First-principles data

Crystal & Symmetry & Method & Energy of mixing from SiO2 and GeO2 in the I-42d structure [meV/atom] \\
\hline
SiGeO$_{4}$ & No. 82 & PET-OMAD-S+D3(BJ) (machine-learned potential) & 10.62 \\